Computed values

Within TASK, Al₄GaNP₄ (Imm2) (uniaxial [001] strain of +2%) (remark: doubtful: the differences between the cells may be largely numerical noise or rounding) is found to have an electron effective mass of 0.29 electron masses.
Within LAK, ordered Mg₀.₁₂₅Zn₀.₈₇₅O (P3m1) is found to have an electron effective mass of 0.24 electron masses.